* Cu2InFeSe4 [I-42m, no. 121], (1 0 0) surface, 5.6 Å film: HSE06 largest spin moment on one atom 3.703 μB